First-principles data

When Ca4TeSeF4 in Cmmm (+3% biaxial strain in the (001) plane) is calculated with optPBE-vdW, the cell volume per atom is 19.7 Å3/atom.
When VNbP2 in P-3m1 is calculated with PET-OMat-S (machine-learned potential) (remark: without LO-TO splitting), the maximum zone-center phonon frequency (no LO-TO splitting) is 431 cm⁻¹.